uncovered monoclinic HfO2 (-111), etch step CH3Cl(g) → CH3 (on 1 O) + Cl (on 1 Hf) (CH3Cl breaking its C-Cl bond), 1.31 nm² cell
functional: transition-state theory on rev-vdW-DF2//r2SCAN+rVV10
remark: not checked against measurements
base-10 logarithm of the forward rate per unoccupied site in s⁻¹, from the gas at 1 Torr, 25 °C: -9.3
base-10 logarithm of the forward rate per unoccupied site in s⁻¹, from the gas at 1 Torr, 250 °C: -4.7
base-10 logarithm of the forward rate per unoccupied site in s⁻¹, from the gas at 1 Torr, 600 °C: -2.0
log10(k/s⁻¹) from the adsorbed state at 25 °C: -8.3
log10(k/s⁻¹) from the adsorbed state at 250 °C: 0.7
log10(k/s⁻¹) from the adsorbed state at 600 °C: 5.5